DFT results

Calculations on the B<sub>Al</sub>-C<sub>N</sub> associate in wurtzite AlN [P6<sub>3</sub>mc] (charge -1, atom: Al with 3 N at 1.90 to 1.93 Å and 1 C at 1.94 Å, 1.9 Å from the defect) with r²SCAN ΔSCF (remark: such values missed their lab check, which had only other elements) yield an Al 2p XPS chemical shift relative to the defect-free host of -1.18 eV, an Al 2p initial-state CLS vs. defect-free bulk of -1.03 eV and a ΔE<sub>B</sub>(Al 2p) due to final-state effects (vs. the pristine host) of -0.15 eV.
With PBEsol ΔSCF on HSE06 geometries, we obtain for an Al atom (bonded to 4 O at 1.72 to 1.88 Å; 3.9 Å from the defect's centre; 4.7 Å into the amorphous Al2O3 from the interface) at interstitial H (charge +1; 5.1 Å into the amorphous Al2O3 from the interface) in a stack of amorphous Al<sub>2</sub>O<sub>3</sub>/amorphous SiO<sub>2</sub> heterostructure (remark: atoms' shifts narrowly missed their lab check; one small model of the interface; includes a wider rearrangement of the stack; the frozen core made Al's shifts 12% off in test molecules) an Al 2p chemical shift relative to the same atom in the absence of the defect of 0.32 eV, an initial-state term of ΔE<sub>B</sub>(Al 2p) relative to the same atom in the defect-free model of 0.30 eV and a contribution of final-state screening to the aluminum 2p XPS shift compared with the same atom without the defect of 0.02 eV.
Calculations on the Si<sub>Al</sub>-V<sub>O</sub> associate in alpha-Al<sub>2</sub>O<sub>3</sub> [R-3c] (charge -1, atom: Al with 5 O at 1.87 to 2.07 Å and 1 Si at 2.34 Å, 2.0 Å from the defect) with PBEsol ΔSCF on r²SCAN geometries (remark: such values missed their lab check, which had only other elements) yield an Al 2p XPS chemical shift relative to the defect-free host of -1.71 eV.
Calculations on an Al atom (bonded to 2 O at 1.80 to 1.87 Å and 2 N at 1.88 to 1.90 Å; 1.9 Å from the defect's centre; 0.8 Å into the Al0.25Ga0.75N from the interface at the Ga face (0001) of Al0.25Ga0.75N) at an N vacancy (charge +1; 1.5 Å into the Al0.25Ga0.75N from the interface at the Ga face (0001) of Al0.25Ga0.75N) in a stack of Al<sub>2</sub>O<sub>3</sub>/Al<sub>0.25</sub>Ga<sub>0.75</sub>N(0001) with PBEsol ΔSCF on HSE06 geometries (remark: atoms' shifts narrowly missed their lab check; one small model of the interface; the glass has partly ordered; includes a wider rearrangement of the stack; atoms move off their sites; the frozen core made Al's shifts 12% off in test molecules) yield an Al 2p chemical shift relative to the same atom in the absence of the defect of 0.57 eV, an initial-state term of ΔE<sub>B</sub>(Al 2p) relative to the same atom in the defect-free model of 0.51 eV and a contribution of final-state screening to the aluminum 2p XPS shift compared with the same atom without the defect of 0.06 eV.